[ωB97X-D3(BJ)] gaseous Au(CO)⁻, singlet, anion of: carbonylgold: zero-point energy = 0.147 eV
[r²SCAN with HSE06 band edges] hexagonal La2O3, cadmium dopant on a lanthanum site (remark: r2SCAN misplaces the host's 4f levels; the host's gap may be too narrow; the carriers probably lie mostly on the host's atoms; this method missed its lab check): (+/-) charge transition level above the VBM = 1.14 eV, (+/-) charge transition level below the CBM = 4.14 eV, (-/3-) charge transition level above the VBM = 4.29 eV, (-/3-) charge transition level below the CBM = 1.00 eV
[HSE06] H interstitial defect in amorphous Ga2O3, 180-atom sample no. 6, Fermi level at the conduction band minimum, against ½H2 (remark: a learned potential made the glass; not checked against measurements; includes a lasting rearrangement of the glass): energy of formation at the most favourable site as a hydroxyl group with two neighbouring trapped electrons (charge -1) = -0.15 eV
[HSE06] α-Si3N4 [P31c], O on N's site, on the 6c site with 3 Si neighbours at a mean 1.73 Å: shortest O–Si separation, defect charge -1 = 1.64 Å, displacement of O from the lattice site in charge state -1 = 0.20 Å
[transition-state theory on r²SCAN+rVV10] single copper adatom on the (111) surface of iridium with quarter-monolayer oxygen coverage (remark: not checked against measurements; the added element's arrangement is assumed): hopping rate per path in the easiest direction at 25 °C = 1.8e+07 s⁻¹, hopping rate per path in the easiest direction at 100 °C = 1.9e+08 s⁻¹, hopping rate per path in the easiest direction at 250 °C = 2.9e+09 s⁻¹, hopping rate per path in the easiest direction at 400 °C = 1.3e+10 s⁻¹
[r²SCAN+rVV10] isolated Fe adatom on single-layer MoS2 (remark: this method missed its lab check on metal adatoms): energy change on adsorbing an isolated atom on the surface (negative if bound) = -2.067 eV
[r²SCAN+rVV10] amorphous SiO2 surface with an OH density of 4.1 nm⁻², bis(tert-butylimido)bis(dimethylamido)molybdenum adsorbed on a full inhibitor layer of acetic acid (bound by AcOH + OH* → C2H3O2* + H2O; 3.4 per nm²), 1.45 nm² cell (remark: one patch of a glass that a learned potential made; the slab has a lower form): shortest distance from the molecule's N to an inhibitor's H = 2.47 Å, height of the precursor Mo atom above the topmost heavy atom of the undisturbed layer = 2.1 Å, net Bader charge of the adsorbed molecule = 0.04 e
[r²SCAN+rVV10] Ru (0001), bare, reaction Ru(EtCp)(dmpd) → C14H19Ru* + H* (by C-H scission; Ru(EtCp)(dmpd) = (2,4-dimethylpentadienyl)(ethylcyclopentadienyl)ruthenium), 1.01 nm² cell (remark: this method missed its lab check on barriers; a lower path may exist): saddle-point energy relative to the isolated reactants = -1.65 eV
[r²SCAN + Boltzmann transport with a constant mean free path] ZrIn3 [I4/mmm], r2SCAN structure (remark: this method missed its lab check; the bands' parts of the mean Hall coefficient nearly cancel, so unequal scattering could change even its sign; so anisotropic that a polycrystal's value can lie far from the mean): apparent carrier conc. n_Hall at 295 K (from magnitude of avg. RH) = 4.62 ×10²² cm⁻³, Hall mobility per nm of mean free path at 295 K = 0.602 cm²/Vs
[harmonic transition-state theory on RPBE//rev-vdW-DF2] bond-breaking step that turns adsorbed CH3N(C)CH2CH2NCH3 into adsorbed CH3N(C)CH2CH2NCH2 plus hydrogen adatom on Al/Ni-terminated NiAl(110): log10 of the forward rate coefficient in s⁻¹ at 200 °C = 3.8, log10 of the forward rate coefficient in s⁻¹ at 300 °C = 5.3, log10 of the forward rate coefficient in s⁻¹ at 400 °C = 6.4, log10 of the reverse rate constant in s⁻¹ at 300 °C, per site at unit coverages = 6.3
[r²SCAN on HSE06 geometries] alpha-Al2O3 [R-3c], Si on Al's site, charge 0, spin 1/2, about C3 symmetry, nucleus: O with 3 Al at 1.80 to 1.92 Å, 2.32 Å from the atom with the most spin, mean of 3 alike (remark: this charge is never the stable one; in a test radical the isotropic part was over 25% off the all-electron value): a_iso(¹⁷O) = -108 MHz, anisotropic ¹⁷O hyperfine coupling constant b (A∥ = a + 2b) = -12.2 MHz
[r²SCAN on PBEsol geometries] W [No. 229], H atoms dispersed at random in the lattice interstices, 3.0 per 100 lattice sites: density of states at the Fermi level = 0.42 states/(eV atom)